Computed values

formula; symmetry; system; functional; remark; surface energy [J/m²]; experiment
tetragonal Zr₂Ga; I4/mcm; (101) facet, 4.2 Å film; DFT (PBEsol); -; 1.87; -
cuprite (Cu₂O); -; (111) facet, 4.9 Å film; DFT (PBEsol); -; 0.90; -
rhombohedral NiPd; R3̄m; (112̄0) facet, 4.0 Å film; MEAM (force field); -; 1.61; -
hexagonal HgS; P6₃mc; (101̄0) facet, 3.6 Å film; revTPSS; doubtful: it includes the strain energy of another functional's geometry; 0.14; -
tetragonal Mn₂ZnAl; P4/mmm; (110) facet, 7.7 Å film; MACE-MPA-0 (machine-learned potential); -; 1.69; -
orthorhombic WMoN; Imma; (110) facet, 6.0 Å film; r2SCAN meta-GGA; -; 2.88; -
arsenopyrite-type RuSbS; -; (001) facet, 5.7 Å film; DFT-LDA; doubtful: it includes the strain energy of another functional's geometry; 1.25; -
SnC; P3m1; (11-20) surface, 5.4 Å film; DFT-LDA; doubtful: it includes the strain energy of another functional's geometry; 1.20; -
TiMoSi2; Pmn21; (100) surface, 5.9 Å film; WC; doubtful: it includes the strain energy of another functional's geometry; 2.18; -
La2CdSi; Amm2; (010) surface, 9.1 Å film; PBE+D3(BJ); doubtful: it includes the strain energy of another functional's geometry; 1.17; -
B2 NiAl; -; (110) facet, 8.2 Å film; revPBE; doubtful: it includes the strain energy of another functional's geometry; 1.45; -
tetragonal GeTiO₄; P4̄2₁m; (100) facet, 6.8 Å film; MACE-MPA-0 (machine-learned potential); -; 0.79; -
rhombohedral Bi; -; (112̄0) facet, 6.9 Å film; DFT-LDA; -; 0.58; Bi (phase not stated): mean surface energy = 0.521 J/m² (512 K, in vacuum or argon)
trigonal CaMg₂Bi₂; P3̄m1; (0001) facet, 15.2 Å film; PW91; doubtful: it includes the strain energy of another functional's geometry; 0.48; -
NiAl3; C2/m; (010) surface, 8.3 Å film; DFT (PBEsol); -; 1.30; -
TiSi; Cmmm; (100) surface, 7.3 Å film; DFT-LDA; doubtful: it includes the strain energy of another functional's geometry; 1.96; -
monoclinic ordered PdGe₀.₅Si₀.₅; P2₁; (100) facet, 14.8 Å film; DFT (PBEsol); -; 0.82; -
hexagonal HfNbN₂; P6̄m2; (112̄0) facet, 6.1 Å film; DFT (PBE); -; 2.28; -
orthorhombic KNaTe; Pnma; (001) facet, 9.4 Å film; PET-OMat-S (machine-learned potential); -; 0.25; -
Cr; Im-3m; (110) surface, 4.0 Å film; ADP (force field); -; 2.36; Cr (Im-3m): mean surface energy = 2.3 J/m² (at the melting point)
tetragonal TiCo₂Al; P4/mmm; (110) facet, 4.1 Å film; MACE-MPA-0 (machine-learned potential); -; 1.85; -
monoclinic Bi₃SbSe₂Te₄; Cm; (010) facet, 6.4 Å film; PET-MAD-S 1.6 (machine-learned potential); -; 0.34; -
Li4NH; I41/a; (001) surface, 7.4 Å film; DFT (PBEsol); -; 0.87; -
rhombohedral AlGaMgO₄; R3m; (112̄0) facet, 7.9 Å film; DFT (PBE); -; 0.89; -
monoclinic Mg₂Be₄P₃N; Cm; (010) facet, 7.0 Å film; MACE-MPA-0+D3(BJ) (machine-learned potential); -; 1.11; -
monoclinic ordered AlP₀.₇₅As₀.₂₅; Cm; (010) facet, 7.8 Å film; PET-MAD-S 1.6 (machine-learned potential); -; 0.94; -
GeSi2N4; P21/m; (010) surface, 5.9 Å film; PET-MAD-S 1.6 (machine-learned potential); -; 2.64; -
LiInO2; I41/amd; (001) surface, 9.3 Å film; DFT (PBE); doubtful: it includes the strain energy of another functional's geometry; 0.71; -
hcp Zn; -; (101̄0) facet, 9.0 Å film; DFT (PBEsol); -; 0.83; Zn (P63/mmc): mean surface energy = 0.83 J/m² (at melting point)
zinc-blende GaP; -; (110) facet, 9.6 Å film; revPBE; doubtful: it includes the strain energy of another functional's geometry; 0.69; surface energy = 0.94 J/m² ((110) face, fracture energy, fracture experiments)
GaAlP2; P3m1; (11-20) surface, 7.8 Å film; MS2; doubtful: it includes the strain energy of another functional's geometry; 0.86; -
BeSiP2; R3m; (11-20) surface, 5.4 Å film; DFT (PBEsol); -; 1.11; -